Computed values

compound  space group  system  method  result
orthorhombic Ag2CdSnS2Se2  Fmm2  -  DFT-HSE06  atomic volume 26 A^3/atom
cubic TiNbMoCu  F-43m  -  DFT-r2SCAN  atomic volume 16 A^3/atom
monoclinic SrSn2SbAs  C2/m  -  r2SCAN50  atomic volume 30 A^3/atom
orthorhombic InVO4  Cmcm  +0.8% uniaxial strain parallel to [100]  DD-r2SCANH  calculated VBM–CBM gap 5.9 eV
trigonal TlScCdF6  P312  -  DFT-r2SCAN  E_form -3.1 eV/atom
trigonal MgCd4ZnSe6  P3m1  -  TASK  electron effective mass m* 0.18 m_e
BaPdIn  P-6m2  -  SG4  density of states N(E) averaged over approximately EF ± 0.2 eV 0.784 states/eV per atom; mean Fermi speed 4.611 10⁵ m/s; isotropically averaged Drude plasma energy 4.462 eV; ab-plane unscreened plasma frequency 4.851 eV; free-carrier plasma energy in the c direction 3.558 eV; orientation-averaged ρλ product 15.91 10⁻¹⁶ Ω m²
tetragonal Ca2ZrTiN4  P4mm  -  PBEsol+DMFT  calculated VBM–CBM gap 1.8 eV